orthorhombic Ga1 Ge2 Ni2 in Pmmn, no. 59, (010)-oriented surface, 8.2 Å thick / LDA (remark: doubtful: it includes the strain energy of another functional's geometry) / surface energy per unit area: 1.10 J/m^2
MgLaCu2Al in I-4m2, (100) surface, 8.3 Å film / GGA-PBEsol / surface energy per unit area: 1.17 J/m^2
tetragonal Mo1 Zr5 in P4/mmm, no. 123, (101)-oriented surface, 6.4 Å thick / PET-MAD-S 1.6 (machine-learned potential) / surface energy per unit area: 1.92 J/m^2
tetragonal C2 N1 Nb1 Ti2 in I4mm, no. 107, (110)-oriented surface, 13.0 Å thick / r²SCAN+rVV10 / surface energy per unit area: 1.83 J/m^2
tetragonal As5 Ga1 In4 in I-4, no. 82, (100)-oriented surface, 19.0 Å thick / WC (remark: doubtful: it includes the strain energy of another functional's geometry) / surface energy per unit area: 0.81 J/m^2
orthorhombic Ir1 Nb1 in Pmma, no. 51, (001)-oriented surface, 14.5 Å thick / GGA-PBEsol / surface energy per unit area: 2.65 J/m^2
trigonal As2 Be2 Li1 Na1 in P-3m1, no. 164, (11-20)-oriented surface, 9.5 Å thick / r²SCAN / surface energy per unit area: 0.66 J/m^2
orthorhombic Ag3 Si1 Te4 in Pmn2_1, no. 31, (010)-oriented surface, 7.6 Å thick / MACE-MPA-0 (machine-learned potential) / surface energy per unit area: 0.10 J/m^2